With ωB97M-V/SMD//B3LYP-D4, we obtain for the aqueous cleavage of the Ge-Si bond of GeH2(SiH3)-SiH3 (a cluster model of SiGe) by HF2⁻ (2 further explicit waters, etchant at 1 mol/L, direct path with no adduct) (remark: this method missed its lab check) an electronic complexation energy (reactant complex minus separated reactants) of -17.2 kJ/mol, a TS ΔE_el vs. isolated reactants (Ge-F forming, Ge-Si breaking, H transfer) of 116.7 kJ/mol and a product complex (PC) electronic energy relative to infinitely separated reactants of -23.4 kJ/mol.
Calculations on the aqueous cleavage of the Ge-O bond of Ge(GeH3)2(OH)-OGeH3 (a cluster model of germanium's native oxide) by HF with H3O⁺ (microsolvated by 3 additional H2O, c(preassociated etchant) = 1 mol/L, direct path without an adduct) with ωB97M-V/SMD//B3LYP-D4 (remark: this method missed its lab check) yield an electronic complexation energy (reactant complex minus separated reactants) of -65.1 kJ/mol, a TS ΔE_el vs. isolated reactants (Ge-F forming, Ge-O breaking, 3 H transfers) of -41.1 kJ/mol and a product complex (PC) electronic energy relative to infinitely separated reactants of -79.3 kJ/mol.
With ωB97M-V/SMD//B3LYP-D4, we obtain for Ge-Si bond breaking by HF(aq) in SiGe modeled as a GeH2(SiH3)-SiH3 cluster (1 additional explicit water molecule(s), etchant 1 mol/L, direct mechanism without adduct) (remark: this method missed its lab check) an electronic complexation energy (reactant complex minus separated reactants) of -11.9 kJ/mol, an electronic energy of the first transition state relative to the separated reactants (Ge-F forms, Ge-Si breaks and H transfer) of 200.2 kJ/mol, an electronic energy of the intermediate (bond cleaved, new group on the center) relative to the separated reactants of 182.5 kJ/mol, an electronic energy of TS2 (H transfer) relative to the separated reactants of 190.8 kJ/mol and a product complex (PC) electronic energy relative to infinitely separated reactants of -21.4 kJ/mol.
With ωB97M-V/SMD//B3LYP-D4, we obtain for Si-O bond breaking by H3PO4(aq) in SiO2 modeled as a Si(OH)F2-OSiH3 cluster (no further explicit solvent waters, etchant at 1 M, associative pathway) (remark: this method missed its lab check) an electronic complexation energy (reactant complex minus separated reactants) of -39.7 kJ/mol, a relative electronic energy of TS1 (Si–O bond forming, separated reactants = 0) of -29.8 kJ/mol, a ΔE_elec of the first intermediate (adduct) vs. separated reactants of -34.1 kJ/mol, an electronic energy of TS2 (H transfer) relative to the separated reactants of 2.4 kJ/mol, an E_el(INT2, adduct) − E_el(separated reactants) of -8.5 kJ/mol and an E_elec(TS3, Si–O cleavage) − ΣE_elec(isolated reactants) of -6.4 kJ/mol.
With ωB97M-V/SMD//B3LYP-D4, we obtain for the cleavage of the Ti–O bond by aqueous HF2⁻ in the Ti(OH)2F-OTi(OH)3 cluster model of TiO2 (1 M etchant, 3 more waters treated explicitly, bond from the metal to the incoming group forms first) (remark: this method missed its lab check; includes the metal's uptake of water; the metal may hold too few waters; forms with a further bridge, which can be much lower, were left out) an electronic complexation energy (reactant complex minus separated reactants) of -91.2 kJ/mol, a relative electronic energy of TS1 (Ti–F bond forming, separated reactants = 0) of -75.7 kJ/mol, an electronic energy of intermediate I1 (bond retained, non-aqua ligand newly attached to the metal) measured from the separated-reactant limit of -138.3 kJ/mol and an E_elec(TS3, Ti–O cleavage) − ΣE_elec(isolated reactants) of -112.8 kJ/mol.
Calculations on the neutral aqueous hydrolysis of SiH(SiH3)(OH)-H (a molecular model of silicon) at the Si–H bond (associative pathway in pure water, 3 extra explicit H2O) with ωB97M-V/SMD//B3LYP-D4 (remark: this method missed its lab check) yield an electronic complexation energy (reactant complex minus separated reactants) of -28.5 kJ/mol, an electronic energy of TS1 (Si–O bond formation and 2 H transfers) relative to the separated reactants of 48.8 kJ/mol, an electronic energy of INT (adduct) relative to infinitely separated reactants of 42.8 kJ/mol, an electronic energy change from the separated reactants to the second transition state, in which the Si–H bond is cleaved and H is transferred of 61.5 kJ/mol and a product complex (PC) electronic energy relative to infinitely separated reactants of -87.9 kJ/mol.